First-principles data

Within r2SCAN, amorphous Ir$_{45}$Ta$_{55}$ with one Ir atom replaced by Ta (mean over sites) (remark: not checked against measurements; a learned potential made the glass; only 1 site gave a value; sites were chosen for an easy hop of the host's atom) is found to have an impurity–vacancy binding energy with a neighboring V_Ir (positive values mean attraction) of -0.21 eV.
V on Ir's site in amorphous Ir45Ta55 (mean over sites) was studied in r2SCAN (remark: not checked against measurements; a learned potential made the glass; only 2 sites gave a value; sites were chosen for an easy hop of the host's atom), where its impurity–vacancy binding energy with a neighboring V_Ir (positive values mean attraction) equals -0.34 eV.